Calculated properties

With DFT (r2SCAN), we obtain for the SrOs2O6 (10-11) surface in P-31m (10.2 Å film) an E_vac − EF of 4.5 eV.

With DFT-LDA, we obtain for Pt substituting for Fe in BaFe2Al9 in P6/mmm (1 in 4) a substitution energy of -1.5 eV.